We ran HSE06 on a germanium monovacancy near the interface of GeO$_{2}$ with the (001) face of germanium (8.4 Å into Ge from interface 2, 4-fold Ge-coordinated site) (remark: one site in one model; not converged with the cell's size; this method missed its lab check) and found that its transition level above valence band of amorphous GeO2 (-1/-2) is 3.37 eV, its transition level below conduction band of amorphous GeO2 (-1/-2) is 1.82 eV, its transition level above valence band of Ge (-2/-3) is 0.64 eV, its transition level below conduction band of Ge (-2/-3) is 0.03 eV, its transition level above valence band of amorphous GeO2 (-2/-3) is 3.84 eV and its transition level below conduction band of amorphous GeO2 (-2/-3) is 1.35 eV.